DFT results

We ran r²SCAN on WTi₃Zr₂C₆ [P4/mmm, tetragonal] and found that its crystal density is 7.202 g cm⁻³, its mean NN distance is 2.187 angstrom, its a is 3.167 angstrom, its lattice constant c is 13.38 angstrom and its average distance from the W site to its 6 nearest neighbors is 2.195 angstrom. When cubic SnRuMn₂ [F4̄3m, cubic] is calculated with HSE, the formation energy from the elements is -0.16 eV per atom.